DFT results

Calculations on Ag at the bcc Mo Σ13 (431)[-111] symmetric tilt boundary (one solute atom per 1.01 nm²) with r2SCAN meta-GGA (remark: this method missed its lab check) yield a segregation energy from a substitutional site in bulk Mo (negative if bound) (most stable site) of -0.73 eV.